Computed values

adsorbate-free Pt(111), one impact of a neutral 4 eV Xe atom, incident at 45° from the normal, on a line that passes 0.97 Å from Pt at the top and 1.34 Å from Pt at the top, slab at 0 K; r²SCAN molecular dynamics (remark: not checked against measurements; one trajectory, not a mean); outgoing kinetic energy of the scattered xenon projectile: 2.52 eV; E_f/Ei of the scattered Xe: 63.0 %; θ_out of reflected Xe w.r.t. the surface normal: 52 °; angle between the incoming and outgoing velocity vectors of the reflected xenon: 83 °